First-principles data

1. rock-salt ScC (space group Fm-3m), neutral Sc vacancy, 54-atom cell: GGA-PBEsol density of states within about 0.4 eV of the Fermi level 0.699 states/eV per atom
2. zinc-blende InSb (space group F-43m), (110) surface, 4.6 Å film: r²SCAN+rVV10 ionization energy 4.98 eV; vs measured: ionisation energy = 4.77 eV (single crystal, (110) face, photoelectric threshold)